Computed values

## Sn3S2Se4 [Cm], sheet, 1 layer
PBEsol+D3 results
remark: doubtful: it includes the strain energy of another functional's geometry
E_form: -0.33 eV per atom

## Pb4S3O, two-dimensional crystal
DFT (PBEsol) results
remark: doubtful: it includes the strain energy of another functional's geometry
E_form: -0.38 eV per atom

## monoclinic HfZr3Se4S4 [C2]
DFT (PBEsol) results
remark: doubtful: it includes the strain energy of another functional's geometry
E_form: -1.32 eV per atom

## monoclinic InB5N6 [Cm]
DFT (PBE) results
remark: doubtful: it includes the strain energy of another functional's geometry
E_form: -0.66 eV per atom

## monoclinic Ga3Al4PAs6 [Cm]
DFT (PBE) results
E_form: -0.44 eV per atom

## orthorhombic Mg6SiSn2 [Immm]
TPSS results
remark: doubtful: it includes the strain energy of another functional's geometry
E_form: -0.16 eV per atom

## orthorhombic Al3InAs2Sb2 [Fmm2]
PET-OMAD-S+D3(BJ) (machine-learned potential) results
E_form: -0.14 eV per atom

## monoclinic In2Al2AsPSb2 [Pm]
DFT (PBE) results
E_form: -0.19 eV per atom

## monoclinic InSe, two-dimensional crystal, 1 monolayer
r2SCAN meta-GGA results
remark: doubtful: it includes the strain energy of another functional's geometry
E_form: -0.60 eV per atom

## h-TiAl2
DFT-LDA results
E_form: -0.46 eV per atom

## monoclinic Na2Li2InVO6 [Cm]
DFT (PBEsol) results
E_form: -1.95 eV per atom

## monoclinic Ta4NbVC4 [C2/m]
r2SCAN meta-GGA results
E_form: -0.68 eV per atom

## monoclinic W2MoS6 [Cm]
PBE+D3(BJ) results
E_form: -0.98 eV per atom

## rhombohedral Tl3AsSe3 [R3m]
PET-OMAD-S (machine-learned potential) results
E_form: -0.26 eV per atom

## IrRuRh3NiAl6 [Fmmm]
optB86b-vdW results
remark: doubtful: it includes the strain energy of another functional's geometry
E_form: -0.93 eV per atom

## hexagonal ThRhGa [P-62m]
r2SCAN+rVV10 results
remark: doubtful: it includes the strain energy of another functional's geometry
E_form: -0.96 eV per atom